{"formula": "Be₃MnCoZn₃", "sg": "P4̄m2", "case": "[110]–[001] shear strain: +4.5%", "xc": "PBE", "calculated bandgap [eV]": 0.00}
{"formula": "ordered GeSe₀.₅Te₀.₅", "sg": "P4/mmm", "case": "at 2 GPa", "xc": "AM05", "calculated bandgap [eV]": 0.00}
{"formula": "ordered CaZr₀.₅Ti₀.₅O₃", "sg": "Fm3̄m", "xc": "PBEsol+U", "calculated bandgap [eV]": 2.58}
{"formula": "sinoite (disilicon dinitride oxide)", "case": "at 5 GPa", "xc": "HSE06", "calculated bandgap [eV]": 6.96}
{"formula": "BaLaCo₂O₆", "sg": "P4/mmm", "case": "non-spin-polarized", "xc": "PBEsol", "calculated bandgap [eV]": 0.00}
{"formula": "CuAu-ordered In₀.₅Ga₀.₅Sb", "sg": "P4̄m2", "case": "-1.6% strain applied along the [100] axis", "experiment": "unstrained In0.5Ga0.5Sb (alloy, F-43m): band gap 0.43 eV", "xc": "PBEsol", "calculated bandgap [eV]": 0.00}
{"formula": "RbFeTe₂", "sg": "C2/c", "xc": "HSE06", "calculated bandgap [eV]": 1.40}
{"formula": "ordered In₀.₇₅Ga₀.₂₅N", "sg": "P3m1", "case": "biaxially strained by +2.4% in the (101̄0) plane", "xc": "vdW-DF-cx", "calculated bandgap [eV]": 0.00}
{"formula": "TiVS₄", "case": "atomically thin sheet", "xc": "PBE", "calculated bandgap [eV]": 0.00}
{"formula": "ZrSi₂O₆", "sg": "C222", "case": "biaxially strained by +2.4% in the (001) plane", "xc": "PBE0@PBE", "calculated bandgap [eV]": 7.50}
{"formula": "LiCaF₃", "sg": "Pm3̄m", "xc": "GW (G0W0@LDA)", "calculated bandgap [eV]": 10.59}
{"formula": "ordered Mg₀.₅Zn₀.₅O", "sg": "P4/mmm", "case": "+3% strain applied along the [110] axis", "experiment": "Mg0.5Zn0.5O (alloy): band gap 4.5 eV (film)", "xc": "GW (G0W0@PBEsol)", "calculated bandgap [eV]": 3.32}
{"formula": "HfPtS₄", "sg": "P2/m", "xc": "GW (G0W0@PBE)", "calculated bandgap [eV]": 1.41}
{"formula": "Cd2SeTe", "sg": "R3m", "xc": "r2SCAN", "calculated bandgap [eV]": 0.64}
{"formula": "In₆NAs₅", "sg": "P3m1", "xc": "B3LYP", "remark": "doubtful: the run may have ended in a false, metastable or unconverged electronic or spin state", "calculated bandgap [eV]": 0.44}
{"formula": "LiCaMg₂", "sg": "P4/mmm", "case": "biaxially strained by +3.6% in the (001) plane", "xc": "PBE", "calculated bandgap [eV]": 0.00}
{"formula": "ZrCr₂N₃", "sg": "Immm", "xc": "PBE", "calculated bandgap [eV]": 0.00}
{"formula": "SnSiN₂O", "sg": "Cc", "xc": "PBEsol", "calculated bandgap [eV]": 2.30}
{"formula": "Ni₄TiGeO₈", "sg": "F4̄3m", "xc": "PBE", "calculated bandgap [eV]": 0.69}
{"formula": "ordered InTa₀.₅Nb₀.₅P₂I₂", "case": "atomically thin sheet, constrained to the In₂TaNbP₄Br₄ lattice", "xc": "HSE06@PBE", "calculated bandgap [eV]": 0.72}
{"formula": "TiO2", "sg": "I41/amd", "case": "on the lattice of HfO2", "experiment": "unstrained TiO2 (rutile, P42/mnm): band gap 3.05 eV (approximate)", "xc": "HSE06", "calculated bandgap [eV]": 3.29}
{"formula": "Ga2AlP3", "sg": "P3m1", "case": "on the lattice of Ga2AlAs3", "xc": "PBEsol", "calculated bandgap [eV]": 1.09}
{"formula": "LaLuAl₂O₆", "sg": "P4/mmm", "case": "at 10 GPa", "xc": "HSE06@PBE", "calculated bandgap [eV]": 5.00}
{"formula": "PbCd₂S₃", "sg": "Cc", "case": "-2.4% strain applied along the [010] axis", "xc": "PBEsol", "calculated bandgap [eV]": 1.78}